When a (110) slab of orthorhombic Fe2ScSi2 (Pbcm) (terminated by Si over Fe, from the bulk band edges) is calculated with hybrid DFT (HSE06), the E_vac − E_CBM is 3.5 eV.
We ran DFT (r2SCAN) on a (101) slab of tetragonal BaCoLa2S5 (I4/mcm) (terminated by a half-occupied layer of S over La, from the bulk band edges) and found that its E_vac − E_CBM is 4.3 eV.
We ran hybrid DFT (HSE06) on a (0001) slab of hexagonal ordered W0.25Mo0.75S2 (P-6m2) (terminated by S over Mo, S, S, Mo, S, S and W, from the bulk band edges) and found that its E_vac − E_CBM is 4.2 eV.
When a (110) slab of Gd2O7Ti2 pyrochlore (terminated by a half-occupied layer of GdTi over 2 O, from the bulk band edges) is calculated with hybrid DFT (HSE06), the E_vac − E_CBM is 2.5 eV.
We ran hybrid DFT (HSE06) on the (101) surface of Hf3Ni4Sb4 (I-42m) (ending in half a plane of Sb over Ni, from the bulk band edges) and found that its E_vac − E_CBM is 3.8 eV.
We ran r2SCAN+rVV10 on a (100) slab of tetragonal MgMnSe2 (P-4m2) (terminated by MnSe over MgSe, from the bulk band edges) and found that its E_vac − E_CBM is 3.5 eV.
When a (001) slab of tetragonal Ba3O5SSc2 (P4/mmm) (terminated by a half-occupied layer of S over Ba, from the bulk band edges) is calculated with DFT (r2SCAN), the E_vac − E_CBM is 1.9 eV.
We ran hybrid DFT (HSE06) on a (001) slab of monoclinic BiPSr2Zn (P21/m) (terminated by Sr over Bi, from the bulk band edges) and found that its E_vac − E_CBM is 1.6 eV.
When a (31-1) slab of monoclinic Ca2O8Rh3 (C2/m) (terminated by 2 O over Rh, from the bulk band edges) is calculated with hybrid DFT (HSE06), the E_vac − E_CBM is 4.5 eV.
We ran hybrid DFT (HSE06) on a (110) slab of defect chalcopyrite Al2Te4Zn (terminated by a half-occupied layer of AlTe2 over Te, from the bulk band edges) and found that its E_vac − E_CBM is 3.8 eV.
When a (001) slab of H-type La2O7Si2 (P-1) (terminated by O over O and LaO2, from the bulk band edges) is calculated with hybrid DFT (HSE06), the E_vac − E_CBM is 0.1 eV.
When a (010) slab of monoclinic Ag3In2O12P3 (C2/c) (terminated by a half-occupied layer of Ag4O4 over 2 O, from the bulk band edges) is calculated with hybrid DFT (HSE06), the E_vac − E_CBM is 4.6 eV.
We ran DFT (r2SCAN) on a (101) slab of orthorhombic AgCaSb (Pnma) (terminated by Sb over Ca, from the bulk band edges) and found that its E_vac − E_CBM is 2.8 eV.
When the (0001) surface of BaAl2Si2O8 (P-3) (ending in half a plane of Ba over 3 O, from the bulk band edges) is calculated with hybrid DFT (HSE06), the E_vac − E_CBM is -0.4 eV.
We ran r2SCAN+rVV10 on a (0001) slab of trigonal Ge2Sb2Se5 (P-3m1) (terminated by Se over Sb, from the bulk band edges) and found that its E_vac − E_CBM is 4.6 eV.
When a (110) slab of double perovskite Ba2InO6Sb (terminated by 2 O over Ba2InSbO2, from the bulk band edges) is calculated with hybrid DFT (HSE06), the E_vac − E_CBM is 4.5 eV.